Q: What does DFT (r2SCAN) give for MnBe12 (I4/mmm, #139)?
A: The bulk elastic modulus is 118 GPa.